{"compound": "monoclinic HfO2", "system": "pair made of a La-on-Hf substitution and a Nb-on-Hf substitution (La_Hf–Nb_Hf), in the q = 0 charge state", "method": "DFT (r2SCAN)", "net atomic charge from Bader analysis for one O atom 4.2 Å from the center of the defect [e]": -1.35, "net atomic charge from Bader analysis for one O atom 4.3 Å from the center of the defect [e]": -1.34}
{"compound": "clean Cu(111)", "system": "Co atom (in C4CoO4; bonded to 4 C, and to 3 Cu of the surface; one of 2 alike) of reacted Co2(CO)8 (split into 2 × C4CoO4 (on Cu)), adsorbate coverage of 1.14 per nm²", "method": "RPBE ΔSCF on r2SCAN+rVV10 geometries", "remark": "not checked against measurements; other products may be lower; less sure for a transition metal in a compound", "work-function-corrected Co 2p3/2 BE shift (adsorbate-free surface Φ added) relative to Co bonded to 5 C and Co in gas-phase Co2(CO)8 [eV]": -2.64}
{"compound": "the gas-phase protolysis MoF5 + HN(CH3)2 → Mo(N(CH3)2)F4 + HF", "method": "transition-state theory with Eckart tunneling on r2SCAN-D4//ωB97X-D3(BJ)", "remark": "the same calculation in ωB97M-V missed its lab check on rates; overstated, as the saddle lies below the reactants", "log10 of the high-pressure-limit rate constant (cm³ molecule⁻¹ s⁻¹) at 100 °C": -12.6, "log10 of the high-pressure-limit rate constant (cm³ molecule⁻¹ s⁻¹) at 200 °C": -13.1, "log10 of the high-pressure-limit rate constant (cm³ molecule⁻¹ s⁻¹) at 300 °C": -13.3, "log10 of the high-pressure-limit rate constant (cm³ molecule⁻¹ s⁻¹) at 400 °C": -13.5}
{"compound": "GaN", "system": "pair made of a Ca-on-Ga substitution and a F-on-N substitution (Ca_Ga–F_N), in the q = -1 charge state", "method": "DFT (r2SCAN)", "remark": "such values missed their lab check", "N 1s binding energy shift relative to defect-free bulk in the initial-state approximation (single atom 3.5 Å from the defect centre) [eV]": -0.38, "N 1s binding energy shift relative to defect-free bulk in the initial-state approximation (single atom 3.7 Å from the defect centre) [eV]": -0.61}
{"compound": "aqueous cleavage of the Si-Sb bond of SiH2(OH)-SbH2 (a cluster model of antimony-doped silicon) by acid hydrolysis with H3O⁺", "system": "3 additional explicit water molecules, 1 M etchant, associative mechanism", "method": "ωB97M-V/SMD//B3LYP-D4", "remark": "this method missed its lab check; probably too high, as the hydronium must stay beside the bond", "G(reactant complex) − G(separated reactants) at 25 °C [kJ/mol]": 32.3, "relative Gibbs energy of transition state 1 with respect to the separated reactants, 2 H transfers, at 25 °C [kJ/mol]": 110.7, "free energy at 25 °C of the 1st intermediate, before bond scission, taking the separated reactants as zero [kJ/mol]": 81.2, "ΔG(IM2) relative to isolated reactants (adduct, T = 25 °C) [kJ/mol]": 88.8, "relative Gibbs energy of TS3 (Si-Sb scission and H transfer, 25 °C, separated reactants = 0) [kJ/mol]": 92.1, "G(product complex) − G(separated reactants) at 25 °C [kJ/mol]": -37.4}
{"compound": "A-type La2O3", "system": "Bi-on-La substitution (Bi_La), M_tot = 1 μ_B at q = +1, M_tot = 0 μ_B at q = 0", "method": "HSE06 + one-dimensional multiphonon theory", "remark": "one charge is never the lowest (negative U); the host also self-traps holes; from an extrapolated curve; near or past the s-wave limit, so it only shows fast capture; such values missed their lab check badly, and real capture can be far faster", "direct non-radiative multiphonon capture cross-section for holes at room temperature, defect initially in charge state 0 [cm²]": 2.6e-14, "direct non-radiative multiphonon capture cross-section for holes at 150 K, defect initially in charge state 0 [cm²]": 3.9e-14, "direct non-radiative multiphonon capture cross-section for holes at 450 K, defect initially in charge state 0 [cm²]": 1.9e-14, "nonradiative hole capture coefficient at room temperature, direct multiphonon emission, for a centre initially in charge state 0 [cm³/s]": 2e-07, "activation energy of the hole capture cross section near 300 K for charge state 0 [eV]": -0.02}
{"compound": "amorphous Ga-Zn oxide (Ga:Zn = 1:1)", "system": "Ga atom (bonded to 4 O; 1.98 Å from the defect) at an O vacancy (charge +2; the missing O was bonded to 2 Ga and 1 Zn; nearest metals Ga at 1.7 Å, Ga at 2.0 Å, Zn at 2.3 Å, Ga at 2.6 Å and Ga at 2.7 Å)", "method": "DFT (r2SCAN)", "remark": "such values missed their lab check; a learned potential made the glass", "nuclear quadrupole coupling constant C_Q of ⁷¹Ga [MHz]": 26.5, "electric field gradient asymmetry parameter": 0.77}
{"compound": "InP", "system": "Cl-on-P substitution (Cl_P), neutral, off-site Cl, vacancy–interstitial-like, defect concentration 1×10²⁰ cm⁻³", "method": "PBEsol (partly with r2SCAN force constants) + T-matrix and Boltzmann transport", "remark": "the same calculation in r2SCAN missed its lab check; rough, as an atom is too loosely held to be harmonic", "suppression of the phonon thermal conductivity at room temperature [%]": 77, "thermal resistivity increment ΔW (300 K) [m K/kW]": 66}
{"compound": "H–Ge(100)(2×1) with one Ge–H bond per dimer atom", "system": "band of the Ge-N stretch of N bonded to two C and Ge (mixed with the symmetric N-C stretch of CH3 bonded to N; one mode per cell) at the reacting site after the step Ge-H* + SiMe3(NMe2) → Ge-NMe2* + SiHMe3, 1.3 nm² supercell", "method": "r2SCAN+rVV10", "remark": "the product may have lower forms", "harmonic frequency [cm^-1]": 564, "vibrational wavenumber in the harmonic approximation with hydrogen exchanged for deuterium [cm^-1]": 515}
{"compound": "monoclinic ZrO2", "space_group": "P2_1/c, monoclinic", "system": "Fe-on-Zr substitution (Fe_Zr), charge -2, spin 2, about C1 symmetry, nucleus: Zr with 7 O at 1.96 to 2.34 Å, 3.87 Å from the atom with the most spin", "method": "hybrid DFT (HSE06)", "remark": "hardly checked against measurements for such a metal; the isotropic part is numerically unsure by about 3 MHz; the isotropic part lacks core polarization", "smallest-magnitude principal value of the ⁹¹Zr hyperfine tensor [MHz]": -1.35, "intermediate-magnitude principal value of the ⁹¹Zr hyperfine tensor [MHz]": -1.55, "⁹¹Zr principal hyperfine coupling constant of largest magnitude [MHz]": -2.11}
{"compound": "Ag(111)-supported Pd6 cluster", "system": "adsorbed without reacting with the surface", "method": "r2SCAN+rVV10", "remark": "this method missed its lab check; rests on an intact structure that is metastable against reacting with the surface", "heaped or upright form energy, taken relative to the flat-lying form [eV]": 0.72}
{"compound": "amorphous oxide of Ga and Zn in the atomic ratio 2:1", "system": "Ga atom (with a share of the trapped electrons; neighbours O at 1.81, 1.96 and 1.99 Å; nearest metal Ga at 2.59 Å; 1.46 Å from the defect) at an O vacancy with one H 2.8 Å away (charge -1; as H on metal; the missing O was bonded to 2 Ga and 1 Zn; the metals nearest to the vacant site are Ga at 1.5 Å, Ga at 1.5 Å, Zn at 2.6 Å, Ga at 3.5 Å and Zn at 3.5 Å)", "method": "DFT (r2SCAN)", "remark": "a learned potential made the glass; metals trap two of the electrons", "gain ΔNs in sphere-integrated s-state occupation, referenced to the same atom in the defect-free system": 0.08}